{"formula": "YZrSiO4(PO4)", "sg": "I-4m2", "xc": "the RPA on the bulk modulus (on r²SCAN's orbitals)", "bulk modulus in the random-phase approximation [GPa]": 198}
{"formula": "Nb3Mn6GaGe2", "sg": "Immm", "xc": "r²SCAN", "theoretical density [g cm⁻³]": 7.69, "energy above the convex hull of competing phases [meV per atom]": 137, "cohesive energy per atom [eV atom⁻¹]": 4.27, "N(E_F) [per eV per atom]": 0.48}
{"formula": "MnFeAl2", "sg": "I4/mmm", "xc": "r²SCAN", "magnetization μ_0M (r2SCAN) [T]": 0.00}
{"formula": "Re4MnSi2", "sg": "C2/c", "case": "spin-paired calculation", "xc": "r²SCAN", "calculated electronic band gap [eV]": 0.00}
{"formula": "Li2Y2FeS5", "sg": "Cm", "xc": "r²SCAN", "theoretical density [g cm⁻³]": 3.36, "energy above the convex hull of competing phases [meV per atom]": 22, "cohesive energy per atom [eV atom⁻¹]": 4.87}
{"formula": "Cr4Ge3", "sg": "C2/m", "xc": "r²SCAN", "theoretical density [g cm⁻³]": 6.34, "cohesive energy per atom [eV atom⁻¹]": 3.30, "N(E_F) [per eV per atom]": 0.488}
{"formula": "ScCrS3", "sg": "P6_322", "xc": "r²SCAN", "magnetic moment [μB/atom]": 0.00}
{"formula": "Ag4CoS3", "sg": "Pca2_1", "xc": "r²SCAN+rVV10", "theoretical density [g cm⁻³]": 6.70, "energy above the convex hull of competing phases [meV per atom]": 37, "cohesive energy per atom [eV atom⁻¹]": 3.57, "N(E_F) [per eV per atom]": 0.05}
{"formula": "MgZnO2", "sg": "P3m1", "case": "(11-20) surface", "xc": "r²SCAN", "surface energy [J/m2]": 1.35}
{"formula": "post-aragonite SrCO3", "xc": "r²SCAN", "formation energy per atom [eV atom⁻¹]": -2.37, "measured": "SrCO3 (strontianite, Pnma): formation enthalpy = -291.4 kcal/mol"}
{"formula": "LaCo3Ga2", "sg": "P6/mmm", "xc": "r²SCAN", "calculated electronic band gap [eV]": 0.00}
{"formula": "Zn5B12Sb11", "sg": "P1", "case": "spin-paired calculation", "xc": "r²SCAN+rVV10", "theoretical density [g cm⁻³]": 5.85, "cohesive energy per atom [eV atom⁻¹]": 4.05, "N(E_F) [per eV per atom]": 0.052}